Computed values

W(CO)6 on W(110) precovered with 0.5 ML O in threefold hollow sites, (2×1) cell, molecularly adsorbed at 0.88 per nm²; r²SCAN+rVV10 (remark: at best metastable, as a reacted form is lower in r2SCAN+rVV10); shortest interfacial O-W bond, adsorbate O to substrate W: 2.08 Å; shortest interfacial C-W bond, adsorbate C to substrate W: 2.16 Å; largest C-O bond length change, adsorbed minus free molecule: 0.264 Å; largest W-C bond length change, adsorbed minus free molecule: 0.210 Å